Calculated properties

PBE+rVV10L gives rock-salt silicon carbide in #225 (remark: doubtful: it includes the strain energy of another functional's geometry) a ΔE (vs. R3m phase) of 716.2 meV atom⁻¹.
PBE+U predicts that BaTiO3 in Amm2 has a ΔE (vs. R3m phase) of 0.16 meV atom⁻¹.